clean (1̄11) face of ZrO₂ in the monoclinic phase, Cl atom (bonded to 3 F, and to O of the surface) of intact adsorbed ClF3, adsorbed at a surface density of 0.75 × 10¹⁴ per cm² | r²SCAN on r²SCAN+rVV10 geometries (remark: at best metastable, as a reacted form is lower) | Q_Bader of Cl (ground state): 1.11 e